At the r²SCAN level, InMn4Hf [F-43m] shows a Hf 5d orbital occupancy per atom of 3.2, an occupied Hf 5d band center relative to the Fermi level of -2.16 eV, a Mn 3d orbital occupancy per atom of 5.7, an occupied Mn 3d band center relative to the Fermi level of -2.69 eV, an In 5s orbital occupancy per atom of 1.2 and an occupied In 5s band center relative to the Fermi level of -6.71 eV.